formula  symmetry  functional  result
Ba3LaInO6  R-3c  r²SCAN  me* (DOS) 0.80 mₑ; 300 K effective density of conduction-band states NC 1.8e+19 per cm³; energy of the next conduction band above the lowest one 0.00 eV; hole effective mass 3.1 mₑ; m*_DOS,h 4.0 mₑ; valence band effective density of states Nv at 300 K 2e+20 per cm³
K2CaP2O7  P21/c  r²SCAN  G-modulus 27.0 GPa; Young's modulus E 68.2 GPa; Poisson's ratio 0.26; D_calc 2.77 g/cm³; inverse volume compressibility 45.8 GPa; elastic anisotropy (universal index) 0.85